Calculations on ruthenium at the Σ27 (115)[1-10] symmetric tilt boundary in face-centered cubic copper (Cu substitutional site, 2.6 Å off the boundary plane, 1 solute/1.00 nm²) with DFT-r2SCAN (remark: this method missed its lab check) yield a segregation energy from a substitutional site in bulk Cu (negative if bound) of 0.04 eV.